DFT results

compound	space group	case	functional	remark	result
Ca6 O1 S1 Si2	C2/m	-	AM05	-	effective mass of electrons 0.23 m0
Al4 Pd1 Si1	R-3m	Zn(Al) center (4-fold site), substituted fraction x = 1/16	DFT-r2SCAN	doubtful	ΔE_sub 0.18 eV
beta-molybdenum diboride	-	Pb(Mo) center, substituted fraction x = 1/8	DFT-HSE06	-	N(E) within ~0.4 eV of EF 0.207 states/eV per atom
LiSrBi	P4/nmm	(100) surface, 4.8 Å film	PBEsol+D3(BJ)	doubtful: it includes the strain energy of another functional's geometry	surface energy σ 0.94 J/m^2